Calculated properties

| formula | symmetry | functional | hole effective mass mh* harmonically averaged over directions [m0] |
|---|---|---|---|
| K2CaTa2O7 | I4/mmm | r²SCAN+D3(BJ) | 1.977 |